First-principles data

Compound, Symmetry, Theory, Atomic volume [Å³ per atom]
HfAg3S4, P-43m, vdW-DF2, 32